{"formula": "indium mercury telluride In6HgTe4", "sg": "P-1, No. 2", "xc": "MACE-MPA-0 (machine-learned potential)", "volume [Å³/atom]": 33}
{"formula": "Sn3GeP4", "sg": "C2/m", "xc": "PET-OMat-S (machine-learned potential)", "remark": "doubtful: it includes the strain energy of another functional's geometry", "energy of mixing from GeP and SnP in the R-3m structure [meV/atom]": 15.62}
{"formula": "rhombohedral lanthanum gallate", "sg": "R-3c, No. 167", "case": "Eu_{La} defect, with 12.5% europium", "xc": "DD-PBE0", "computed widest gap near the Fermi level [eV]": 3.452, "computed gap between filled and empty levels [eV]": 2.273, "net spin moment of the cell [μB]": 6, "largest spin moment on one atom [μB]": 5.927, "measured": "undoped LaGaO3 (orthorhombic perovskite, Pnma): band gap 4.4 eV"}
{"formula": "ordered Cd0.25Zn0.75S0.625Se0.375", "sg": "P3m1, No. 156", "case": "V_{S}× defect (site 5 of 5), 48-site supercell, all Δμ = 0 relative to the elemental phases", "xc": "PBEsol+D3", "remark": "doubtful: it includes the strain energy of another functional's geometry", "formation energy [eV]": 4.4}